{"formula": "ZrCr₂Al₄", "sg": "I4/mmm", "case": "(101) surface plane, 7.9 Å film", "xc": "DFT (LDA)", "remark": "doubtful: it includes the strain energy of another functional's geometry", "γ_surf [J m-2]": 1.89}
{"formula": "RuNiAl", "sg": "Cmcm", "case": "(001) surface plane, 3.8 Å film", "xc": "DFT-PBEsol", "net magnetization [μB/atom]": 0.32}
{"formula": "Y5PtZn4", "sg": "P4/mmm", "case": "(110) surface, 7.5 Å film", "xc": "DFT-HSE06", "remark": "doubtful: it includes the strain energy of another functional's geometry", "γ_surf [J m-2]": 1.16}
{"formula": "CaAuCuGe₂", "sg": "I-4m2", "case": "neutral missing Au atom (v_{Au}), 25-atom cell, from the pure elements", "xc": "DFT-r2SCAN", "formation energy E_f [eV]": 0.89}
{"formula": "Cu₂ZnAl₂", "sg": "Pmmn", "xc": "HISS", "average DOS within approximately ±0.2 eV of the Fermi level [states/eV per atom]": 0.186}
{"formula": "Sc₂GaAl₃N₆", "sg": "P3m1", "case": "neutral missing N atom (v_{N}) (site 3 of 6), 48-atom cell, from the pure elements", "xc": "r2SCAN+D3(BJ)-ATM", "formation energy E_f [eV]": 3.62}
{"formula": "FePd7", "sg": "Fm-3m", "case": "Ni substituting for Fe, 1 in 4", "xc": "DFT-PBEsol", "average DOS within approximately ±0.4 eV of the Fermi level [states/eV per atom]": 1.333, "spin polarization near E_F [%]": -30.14, "total magnetization of the cell [μ_B]": 20.61, "maximum site-projected spin moment [μ_B]": 3.316}
{"formula": "SrNiSi₂", "sg": "R3m", "case": "neutral Si self-interstitial (Siᵢ), 32-atom cell", "xc": "DFT-PBEsol", "average DOS within approximately ±0.4 eV of the Fermi level [states/eV per atom]": 0.368}
{"formula": "Ti₃WAl₂C₂", "sg": "P3m1", "case": "(11-20) surface plane, 6.0 Å film", "xc": "MACE-MPA-0 (machine-learned potential)", "γ_surf [J m-2]": 2.46}
{"formula": "NbMoAl₆", "sg": "C2/m", "case": "(010) surface plane, 5.8 Å film", "xc": "SevenNet-0 (machine-learned potential)", "γ_surf [J m-2]": 1.41}
{"formula": "Ba₂IrNiZn₆", "sg": "R-3m", "case": "(11-20) surface plane, 13.2 Å film", "xc": "DFT-r2SCAN", "vacuum work function [eV]": 3.19}
{"formula": "ZrF₄", "sg": "Ccce", "xc": "rVV10", "remark": "doubtful", "CBM effective mass [m_e]": 3.58}